formula & method & d_min(O–Al), adsorbate O to surface Al [Å] & d_min(C–Al), adsorbate C to surface Al [Å] & oxygen–carbon bond length in the adsorbate [Å] & longest carbon-carbon bond length in the adsorbate [Å] & longest intra-adsorbate C-F bond length [Å] \\
\hline
adsorbed CF2CCHC(CF2)O on θ-CuAl2(101) with mixed Al/Cu termination & rev-vdW-DF2 & 1.95 & 2.00 & 1.38 & 1.50 & 1.40 \\